Computed values

mBEEF predicts that Ge1 Sn9 in #160 has a density of states within about 0.2 eV of the Fermi level of 0.057 states/eV per atom. DFT-PBEsol predicts that ThSi2-type yttrium disilicide (biaxially strained by +3% in the (110) plane, cell otherwise fixed) has a density of states within about 0.2 eV of the Fermi level of 0.401 states/eV per atom, an energy relative to the unstrained cell of 21.38 meV/atom and a mean in-plane stress, positive in tension of 5.692 GPa.